* Rb2NaInI2Cl2 (P2/m): PET-MAD-S 1.6 (machine-learned potential) (remark: doubtful: the cell and its end members may not have kept one structure) enthalpy of mixing ΔH_mix from the P2/m end members Rb2NaInI4 and Rb2NaInCl4 38.29 meV/atom